SnGeO4 (P-3m1), +1% biaxial strain in the (0001) plane by rVV10 => mean atomic volume 12.7 Å3/atom
tetragonal HfSrO3 (No. 140) by PET-MAD-S 1.6+D3(BJ) (machine-learned potential) => mean atomic volume 13.5 Å3/atom
Cu2InGaO4 (Pnnm), +1% biaxial strain in the (100) plane by PET-OMat-S+D3(BJ) (machine-learned potential) => mean atomic volume 12.6 Å3/atom
Bi4S3Te3 (Cm) by PET-OMat-S+D3(BJ) (machine-learned potential) => mean atomic volume 29.4 Å3/atom